Crystal, Space group, System, Method, Remark, Result
Sc2MoCr, #99, "neutral vacant Cr site, cell size N_atoms = 32", r2SCAN, -, density of states within about 0.4 eV of the Fermi energy 0.980 states/eV per atom
Au3Ag12In, P4/mmm, "neutral Ag vacancy (site 1 of 5), 32-atom cell", r2SCAN, -, density of states within about 0.4 eV of the Fermi energy 0.272 states/eV per atom
Y8Ru, #189, "neutral vacant Y site (13-fold site), cell size N_atoms = 27", HSE06, -, density of states within about 0.4 eV of the Fermi energy 1.052 states/eV per atom
MoVSe2Te2, #156, "Ga incorporated on the Mo sublattice, 1 of 4 replaced", r2SCAN, doubtful, density of states within about 0.4 eV of the Fermi energy 0.352 states/eV per atom; spin polarization P close to the Fermi level 21.75 %; total spin magnetic moment of the cell 4.971 μ_B; largest single-site spin moment (m_max) 1.223 μ_B